Calculated properties

Q: What does GW (G0W0@r²SCAN) give for ZnInAlO4 [Cmcm]?
A: The calculated direct band gap is 4.22 eV, the Z(VBM) is 0.77, the renormalisation factor Z at the conduction-band minimum is 0.84, the calculated band gap with SOC is 4.04 eV and the calculated lowest direct bandgap including spin-orbit interaction is 4.22 eV.